First-principles data

According to HISS, rutile-type IrO<sub>2</sub> (uniaxial strain ∥ [100]: +2%, transverse dimensions constant) has a density of states within about 0.2 eV of the Fermi level of 0.367 states/eV per atom, an energy relative to the unstrained cell of 4.996 meV/atom and a uniaxial stress, positive in tension of 7.653 GPa.

According to vdW-DF2, CdBaOPo (P6<sub>3</sub>mc, No. 186) has a volume of 32.6 Å³ per atom.

According to HSE06 hybrid DFT, Ti2BN (Cmcm) (+0.75% shear strain between [100] and [010]) has a computed band gap of 0.00 eV.

At the r2SCAN meta-GGA level, B2Al2NP3 (C2) shows a volume of 13.3 Å³ per atom.